Computed values

Compound & Space group & System & Theory & Remark & Result \\
\hline
MgMnPd$_{14}$ & P4/mmm & neutral point defect v$_{Pd}$ (site 4 of 5), 32-atom supercell & r2SCAN+rVV10 & - & D(E) averaged from about 0.4 eV below to about 0.4 eV above E$_{F}$ 1.073 states/eV per atom; spin polarization near the Fermi level -7.91 %; maximum atom-resolved spin moment 4.277 Bohr magnetons \\
BaSb & P-62m & neutral Ba vacancy (site 2 of 2), 36-atom cell, Ba-rich & SevenNet-0 (machine-learned potential) & - & E$_{form}$ 3.0 eV \\
Ba2LaRuO6 & P-1 & Mg_La, 1 in 4 & r2SCAN & not the ground state; doubtful & total magnetization of the cell 11 Bohr magnetons \\
Cd$_{3}$ZnSe$_{3}$Te & Cm & - & Stillinger-Weber (force field) & without LO-TO splitting & maximum zone-center phonon frequency (no LO-TO splitting) 298 1/cm \\
RbNa$_{2}$TaSe$_{4}$ & I$\bar{4}$2m & - & PBEsol & - & hole effective mass m$_{h}$* harmonically averaged over directions 1.016 m_e; elastic tensor component C$_{11}$ 39.77 GPa; elastic tensor component C$_{12}$ 15.35 GPa; elastic tensor component C$_{13}$ 11.48 GPa; elastic tensor component C$_{33}$ 21.80 GPa \\
Mn$_{3}$Co$_{2}$Pt$_{3}$Ni$_{4}$ & P4mm & point defect Ag$_{Ni}$ (next to 4 Mn, 4 Ni and 4 Pt), Ag doping level: 12.5% & r2SCAN & - & a-axis lattice constant 3.786 Å; unit-cell edge length c 10.89 Å; average distance from the dopant site to its 12 nearest neighbors 2.683 Å; relative variation of the volume per atom 2.033 % \\
BaLaNO & R3m & (11$\bar{2}$0) facet, 9.4 Å thick & PBEsol+D3 & - & EA 1.3 eV \\
Na$_{4}$MgGe$_{2}$Se$_{6}$ & C2 & point defect Ca$_{Na}$ (site 4 of 4), 1-in-8 replacement & HSE06 & doubtful: it includes the strain energy of another functional's geometry & substitution energy -0.5 eV \\
vacancy-ordered double perovskite Cs$_{2}$SnBr$_{6}$ & Fm$\bar{3}$m & (111) facet, 18.7 Å thick & r2SCAN & - & ⟨d$_{NN}$⟩ 2.897 Å; film thickness t from the outermost nuclear positions 15.72 Å; closest atom–atom distance 2.622 Å \\
La8Al2Ge & C2/m & - & MACE-MPA-0 (machine-learned potential) & - & ΔE$_{f}$ -0.3 eV atom⁻¹ \\
CoPd$_{3}$Ni$_{4}$ & I4/mmm & (100) facet, 3.7 Å thick & HSE06 & doubtful: it includes the strain energy of another functional's geometry & E$_{surf}$ 1.4 J/m2 \\
Ca$_{3}$YAu$_{4}$ & Im$\bar{3}$m & neutral point defect O$_{i}$, 32-atom supercell & r2SCAN+rVV10 & - & D(E) averaged from about 0.4 eV below to about 0.4 eV above E$_{F}$ 0.542 states/eV per atom \\
CoRh$_{7}$Al$_{8}$ & Fd$\bar{3}$m & two widely spaced dopants & r2SCAN+rVV10 & - & D(E) averaged from about 0.4 eV below to about 0.4 eV above E$_{F}$ 0.315 states/eV per atom; E(pair) − E(isolated defects) 0.017 eV \\
CaTlSbCl$_{6}$ & P312 & - & SevenNet-l3i5 (machine-learned potential) & without LO-TO splitting & maximum zone-center phonon frequency (no LO-TO splitting) 231 1/cm \\
ZnCd$_{4}$S$_{5}$ & I$\bar{4}$ & - & HSE06 & - & mass density 4.617 g/cm3; ⟨d$_{NN}$⟩ 2.452 Å; a-axis lattice constant 9.159 Å; unit-cell edge length c 5.791 Å; average bond length from S to its 4 closest atoms 2.510 Å \\
Nb$_{3}$Ru & Pm$\bar{3}$n & neutral point defect C$_{i}$, Ru-rich limit, 32-atom supercell & HSE06 & doubtful: it includes the strain energy of another functional's geometry & E$_{form}$ 0.9 eV \\
Lu$_{2}$S$_{2}$Te & Immm & (010) facet, 5.2 Å thick & SG4 & - & E$_{vac}$ − E$_{VBM}$ 5.6 eV \\
Bi$_{2}$Sb$_{2}$S$_{3}$Te$_{3}$ & Pm & 2D sheet, 2L & rVV10 & - & theoretical band gap E$_{g}$ 0.4 eV \\
Co$_{2}$Cu$_{2}$In$_{2}$BiSb & Pm & - & r2SCAN & - & transverse sound velocity v$_{t}$ of the polycrystalline aggregate 2.105 km/s; Θ$_{D}$ (elastic) 272.1 K \\
La$_{3}$IrSn$_{3}$Ge$_{2}$ & P$\bar{6}$2m & - & r2SCAN & - & D(E) averaged from about 0.2 eV below to about 0.2 eV above E$_{F}$ 0.554 states/eV per atom \\
SrLaAg$_{2}$Ge$_{2}$ & P$\bar{3}$m1 & (11$\bar{2}$0) facet, 9.1 Å thick & PBEsol & - & E$_{vac}$ − E$_{F}$ 3.6 eV \\
Mg$_{3}$CdS$_{2}$Se$_{2}$ & Cmm2 & neutral point defect v$_{Se}$, 32-atom supercell & HSE06 & - & theoretical maximum bandgap in the neighbourhood of the Fermi energy 2.697 eV; theoretical E$_{LUMO}$ − E$_{HOMO}$ 2.697 eV \\
Si$_{4}$C$_{3}$Sn & R3m & (11$\bar{2}$0) facet, 8.3 Å thick & PBEsol & - & D(E) averaged from about 0.2 eV below to about 0.2 eV above E$_{F}$ 0.208 states/eV per atom \\
InGa$_{3}$Se$_{3}$S & - & neutral point defect Ga$_{In}$ in a sheet, 32-atom supercell & r2SCAN & - & EA 3.9 eV \\